Relaxed structures from a DFT study of these cases:
- the sublimation Zn2(C6H14O2PSe2)4(s) → Zn2(C6H14O2PSe2)4(g) (C6H14O2PSe2 has SMILES CC(C)OP(=[Se])([Se-])OC(C)C); molecular crystal
- the sublimation 1/2 Zn2(C6H14O2PSe2)4(s) → ZnC12H28O4P2Se4(g) (C6H14O2PSe2 has SMILES CC(C)OP(=[Se])([Se-])OC(C)C); molecular crystal
- solid Zn2(C6H14O2PSe2)4 (C6H14O2PSe2 has SMILES CC(C)OP(=[Se])([Se-])OC(C)C); molecular crystal
- gaseous Zn2(C6H14O2PSe2)4 (C6H14O2PSe2 has SMILES CC(C)OP(=[Se])([Se-])OC(C)C)
- gaseous ZnC12H28O4P2Se4, the monomer of Zn2(C6H14O2PSe2)4 (C6H14O2PSe2 has SMILES CC(C)OP(=[Se])([Se-])OC(C)C)

They can include metastable forms, forms that only their symmetry keeps from distorting, and reference structures, such as a clean host or a free molecule. Many lattices were held, and may come from another functional.

The crystal (Zn2(C6H14O2PSe2)4), relaxed in rev-vdW-DF2 with the lattice free:
{"group": "C2/c", "cell": {"a": 11.121, "b": 17.111, "c": 25.633, "beta": 100.3}, "sites": [["C", "8f", 0.0248, 0.1878, 0.1257], ["C", "8f", 0.0407, 0.0645, 0.331], ["C", "8f", 0.0552, 0.1274, 0.1694], ["C", "8f", 0.0988, 0.0668, 0.5566], ["C", "8f", 0.1141, 0.4271, 0.0367], ["C", "8f", 0.127, 0.3821, 0.9871], ["C", "8f", 0.1618, 0.1455, 0.5658], ["C", "8f", 0.1874, 0.1013, 0.7118], ["C", "8f", 0.2129, 0.3519, 0.4494], ["C", "8f", 0.2216, 0.4394, 0.2458], ["C", "8f", 0.2273, 0.4131, 0.1899], ["C", "8f", 0.2417, 0.1376, 0.0162], ["H", "8f", 0.0084, 0.0684, 0.5684], ["H", "8f", 0.009, 0.16, 0.0863], ["H", "8f", 0.0105, 0.0209, 0.2998], ["H", "8f", 0.0177, 0.4399, 0.0378], ["H", "8f", 0.0593, 0.219, 0.3696], ["H", "8f", 0.0598, 0.0346, 0.3697], ["H", "8f", 0.074, 0.1565, 0.2085], ["H", "8f", 0.0826, 0.4139, 0.9513], ["H", "8f", 0.0867, 0.0514, 0.5142], ["H", "8f", 0.0947, 0.1008, 0.7214], ["H", "8f", 0.0996, 0.2304, 0.1273], ["H", "8f", 0.1261, 0.0908, 0.3231], ["H", "8f", 0.1278, 0.4325, 0.2538], ["H", "8f", 0.1511, 0.3915, 0.4232], ["H", "8f", 0.1529, 0.3929, 0.0721], ["H", "8f", 0.1544, 0.0212, 0.5798], ["H", "8f", 0.1632, 0.4469, 0.1608], ["H", "8f", 0.1637, 0.483, 0.0379], ["H", "8f", 0.1676, 0.1635, 0.6075], ["H", "8f", 0.1743, 0.2925, 0.4453], ["H", "8f", 0.1798, 0.0802, 0.8189], ["H", "8f", 0.184, 0.0735, 0.6728], ["H", "8f", 0.1896, 0.083, 0.0175], ["H", "8f", 0.1994, 0.1712, 0.9811], ["H", "8f", 0.2024, 0.3508, 0.1856], ["H", "8f", 0.2152, 0.1627, 0.7084], ["H", "8f", 0.2172, 0.371, 0.4907], ["H", "8f", 0.2358, 0.1717, 0.0521], ["O", "8f", 0.0586, 0.308, 0.9896], ["O", "8f", 0.0825, 0.2031, 0.5327], ["O", "8f", 0.1708, 0.0888, 0.1615], ["O", "8f", 0.2455, 0.4753, 0.7472], ["P", "8f", 0.0286, 0.2743, 0.5617], ["P", "8f", 0.2125, 0.418, 0.7922], ["Se", "8f", 0.0699, 0.2357, 0.8755], ["Se", "8f", 0.0704, 0.4679, 0.8312], ["Se", "8f", 0.1699, 0.3577, 0.5968], ["Se", "8f", 0.1803, 0.3037, 0.7539], ["Zn", "8f", 0.0498, 0.3462, 0.6711]]}

A free molecule (24 C, 56 H, 8 O, 4 P, 8 Se and 2 Zn atoms), relaxed in rev-vdW-DF2:
102
pbc="F F F"
H 3.464 -1.958 -6.708
H 4.884 -0.873 -6.65
H 4.256 -1.61 -5.146
H 2.068 -0.039 -7.844
H 3.497 1.032 -7.773
H 1.961 1.534 -7.004
H 3.289 4.857 -2.855
H 5.069 5.032 -2.933
H 4.216 5.208 -1.37
H 5.729 1.711 -1.206
H 5.704 3.283 -0.357
H 6.548 3.131 -1.929
H 0.681 -7.344 2.539
H -1.044 -7.745 2.787
H -0.554 -6.697 1.422
H 0.783 -6.358 4.977
H -0.943 -6.763 5.204
H -0.382 -5.077 5.416
H -4.849 -3.687 0.32
H -6.073 -2.452 0.729
H -6.133 -4.062 1.511
H -4.633 -1.84 4.208
H -5.998 -2.947 3.867
H -5.945 -1.328 3.109
H -2.105 5.131 -1.3
H -2.404 4.189 -2.789
H -0.873 3.982 -1.892
H -4.313 4.162 -0.253
H -4.53 2.393 -0.213
H -4.589 3.27 -1.774
H -6.251 -0.112 -2.252
H -5.291 1.232 -2.936
H -5.832 -0.103 -3.988
H -3.43 -2.639 -2.469
H -4.653 -2.441 -3.757
H -5.154 -2.449 -2.04
H -1.389 2.709 4.815
H -0.149 1.542 5.358
H -1.37 1.053 4.149
H 0.511 4.37 4.077
H 1.782 3.775 2.978
H 1.711 3.19 4.669
H 5.192 2.49 3.318
H 3.843 2.017 4.392
H 5.381 1.115 4.442
H 4.842 -0.53 1.049
H 5.959 -0.491 2.443
H 5.834 0.924 1.356
H 2.16 -0.294 -5.34
H 3.523 2.803 -1.48
H 0.164 -4.922 3.002
H -3.886 -1.989 1.845
H -2.108 2.999 0.038
H -3.386 -0.307 -3.367
H -0.411 2.653 2.495
H 3.582 -0.132 3.17
O 3.789 1.012 -5.137
O 4.4 2.489 -3.37
O -1.892 -5.27 3.229
O -3.775 -3.892 2.741
O -2.29 1.801 -1.648
O -3.786 -0.279 -1.305
O 0.964 1.176 2.982
O 3.262 1.455 1.832
Se 3.183 -0.216 -2.264
Se 1.255 2.365 -3.802
Se -1.496 -3.57 0.566
Se -1.319 -2.22 3.867
Se -0.814 -0.826 -2.011
Se 1.024 2.428 0.084
Se -2.303 0.444 1.203
Se 1.683 -1.125 1.137
C 3.971 -1.181 -6.117
C 2.617 0.678 -7.215
C 4.231 4.659 -2.324
C 5.674 2.799 -1.347
C -0.347 -6.954 2.47
C -0.247 -5.998 4.83
C -5.462 -3.275 1.134
C -5.334 -2.184 3.434
C -1.954 4.155 -1.785
C -4.098 3.224 -0.79
C -5.468 0.148 -2.98
C -4.366 -2.13 -2.74
C -0.737 1.884 4.492
C 1.107 3.487 3.798
C 4.673 1.636 3.781
C 5.266 0.111 1.835
C 3.048 0.007 -5.924
C 4.388 3.175 -2.057
C -0.496 -5.733 3.358
C -4.577 -2.75 2.248
C -2.596 3.065 -0.949
C -4.196 -0.624 -2.687
C 0.179 2.36 3.381
C 4.17 0.683 2.713
P 3.238 1.442 -3.699
P -2.181 -3.813 2.636
P -2.342 0.34 -0.977
P 1.74 1.012 1.583
Zn 0.975 0.83 -1.81
Zn -0.71 -1.424 1.544

A free molecule (24 C, 56 H, 8 O, 4 P, 8 Se and 2 Zn atoms), relaxed in rev-vdW-DF2:
102
pbc="F F F"
H 3.486 -0.516 7.002
H 3.334 1.182 7.541
H 2.027 0.425 6.582
H 5.741 0.088 5.791
H 5.571 1.782 6.335
H 5.724 1.411 4.591
H 3.127 5.413 1.891
H 2.594 6.564 3.154
H 1.684 6.43 1.62
H -0.501 5.862 2.976
H 0.424 6.009 4.501
H -0.446 4.49 4.118
H -5.577 -5.112 2.052
H -5.271 -6.393 0.843
H -3.904 -5.476 1.544
H -7.157 -3.896 0.335
H -6.835 -5.184 -0.861
H -6.492 -3.476 -1.269
H -0.013 -5.725 -2.132
H 0.678 -5.385 -3.743
H -0.639 -6.586 -3.573
H -2.422 -3.517 -4.942
H -2.104 -5.247 -5.273
H -0.796 -4.041 -5.462
H 4.068 2.695 -2.938
H 4.99 1.558 -1.912
H 3.578 2.425 -1.242
H 3.642 0.775 -4.68
H 2.934 -0.755 -4.105
H 4.608 -0.313 -3.647
H 4.215 -4.038 -3.156
H 4.979 -2.509 -2.631
H 5.462 -4.052 -1.877
H 2.185 -4.465 0.02
H 3.791 -5.214 -0.215
H 2.588 -5.242 -1.538
H -2.286 2.099 -4.776
H -3.695 1.924 -3.691
H -2.43 0.663 -3.725
H -3.158 4.213 -2.627
H -1.716 4.409 -3.66
H -1.55 4.479 -1.887
H -3.696 5.437 0.906
H -4.266 4.428 -0.455
H -5.263 4.588 1.016
H -2.92 2.488 3.162
H -4.481 3.357 3.202
H -2.948 4.273 3.097
H 3.524 0.267 4.608
H 1.061 4.073 2.198
H -4.688 -3.4 0.431
H -0.875 -3.573 -3.002
H 2.056 1.189 -2.78
H 3.912 -2.709 -0.393
H -0.774 2.26 -2.768
H -4.036 2.375 0.931
O 3.265 2.283 5.127
O 2.176 4.067 3.985
O -4.213 -4.834 -1.024
O -2.482 -4.891 -2.66
O 2.986 -0.112 -1.456
O 2.411 -2.601 -1.858
O -2.32 1.905 -1.428
O -2.155 3.29 0.749
Se 0.594 1.343 3.672
Se 3.655 2.084 1.991
Se -1.46 -3.674 0.079
Se -3.608 -1.955 -2.197
Se 1.597 -1.428 0.898
Se 0.557 2.547 -0.302
Se 0.089 -0.808 -2.495
Se -2.052 0.205 1.07
C 3.115 0.482 6.72
C 5.3 1.066 5.544
C 2.25 5.865 2.376
C 0.136 5.32 3.692
C -4.945 -5.404 1.199
C -6.474 -4.224 -0.464
C -0.25 -5.625 -3.201
C -1.676 -4.32 -4.862
C 3.983 1.939 -2.142
C 3.595 0.08 -3.828
C 4.612 -3.487 -2.29
C 2.99 -4.641 -0.708
C -2.613 1.746 -3.786
C -2.084 3.986 -2.712
C -4.231 4.513 0.64
C -3.467 3.358 2.772
C 3.792 0.94 5.442
C 1.366 4.791 2.979
C -5.069 -4.378 0.089
C -1.264 -4.52 -3.416
C 3.079 0.813 -2.603
C 3.54 -3.326 -1.229
C -1.853 2.485 -2.703
C -3.546 3.309 1.258
P 2.45 2.507 3.769
P -2.978 -3.928 -1.484
P 1.842 -1.224 -1.262
P -1.544 2.024 -0.025
Zn 1.47 0.968 1.374
Zn -1.609 -1.342 -0.773

A free molecule (12 C, 28 H, 4 O, 2 P, 4 Se and 1 Zn atoms), relaxed in rev-vdW-DF2:
51
pbc="F F F"
H 1.57 -6.07 3.108
H 2.702 -5.864 1.742
H 0.941 -5.74 1.469
H 2.77 -4.129 4.392
H 2.954 -2.551 3.582
H 3.904 -3.962 3.025
H 5.221 -0.493 2.264
H 5.12 -2.192 1.717
H 6.128 -1.025 0.821
H 3.163 0.851 -0.639
H 4.948 0.812 -0.621
H 4.054 1.351 0.831
H -0.713 2.863 -5.332
H -2.007 3.942 -4.736
H -0.606 3.558 -3.691
H -2.504 0.985 -5.77
H -3.781 2.082 -5.171
H -3.544 0.48 -4.409
H -5.333 1.035 0.712
H -5.87 2.735 0.859
H -5.305 1.846 2.303
H -2.352 4.079 1.385
H -3.487 3.706 2.713
H -4.067 4.577 1.263
H 0.84 -3.675 2.851
H 3.939 -1.483 -0.356
H -1.321 1.184 -3.556
H -3.008 1.689 1.287
Se 1.19 -1.745 -1.293
O 2.008 -3.374 1.159
O 2.786 -0.927 1.307
O -2.808 2.409 -2.725
O -3.586 2.644 -0.491
Se -0.154 -1.203 2.017
Se -0.455 2.159 -0.608
Se -2.903 -0.37 -1.197
Zn -0.603 -0.319 -0.296
C 1.752 -5.516 2.175
C 2.928 -3.638 3.419
C 5.188 -1.148 1.38
C 4.044 0.646 -0.015
C -1.296 3.154 -4.445
C -3.031 1.336 -4.869
C -5.147 1.99 1.223
C -3.386 3.789 1.62
C 1.813 -4.029 2.466
C 4.013 -0.783 0.494
C -2.039 1.949 -3.9
C -3.729 2.463 0.969
P 1.561 -1.862 0.852
P -2.499 1.786 -1.287

A free molecule (12 C, 28 H, 4 O, 2 P, 4 Se and 1 Zn atoms), relaxed in rev-vdW-DF2:
51
pbc="F F F"
H -0.363 2.078 -5.121
H 0.654 0.845 -5.92
H 1.212 1.627 -4.41
H -1.292 -0.885 -5.778
H -2.329 0.334 -4.982
H -2.012 -1.228 -4.176
H 4.549 -1.967 -2.062
H 4.894 -3.587 -1.394
H 4.562 -3.395 -3.14
H 1.294 -4.785 -1.785
H 2.907 -5.305 -1.224
H 2.596 -5.098 -2.972
H 1.911 2.158 4.37
H 2.57 3.762 3.942
H 1.199 3.638 5.082
H 1.122 5.327 2.402
H -0.239 5.185 3.552
H -0.461 4.722 1.838
H -4.442 1.011 1.85
H -4.917 0.816 3.565
H -5.152 -0.529 2.411
H -2.041 -1.536 4.372
H -3.687 -2.083 3.949
H -3.466 -0.725 5.089
H -0.629 0.551 -3.139
H 2.544 -2.836 -0.886
H 1.113 2.824 2.116
H -2.658 -0.693 2.12
Se 2.095 0.311 -1.422
O 0.626 -0.928 -3.944
O 2.079 -2.495 -2.903
O -0.534 2.555 3.389
O -2.271 0.931 3.393
Se -0.581 -2.04 -1.232
Se 0.519 -0.317 2.549
Se -1.455 1.789 0.452
Zn 0.171 -0.074 0.104
C 0.333 1.243 -4.946
C -1.571 -0.445 -4.808
C 4.296 -3.034 -2.135
C 2.373 -4.698 -1.971
C 1.648 3.207 4.174
C 0.245 4.721 2.68
C -4.488 0.303 2.69
C -3.07 -1.202 4.18
C -0.355 0.161 -4.136
C 2.819 -3.252 -1.872
C 0.681 3.307 3.01
C -3.106 -0.229 3.017
P 1.082 -1.327 -2.466
P -0.977 1.285 2.527
